First-principles data

- InAlGaP3 [Cc]: r2SCAN+D3(BJ)-ATM (remark: doubtful: it includes the strain energy of another functional's geometry) mixing energy relative to InAl2P3 and InGa2P3 in the Cc structure 1.888 meV atom⁻¹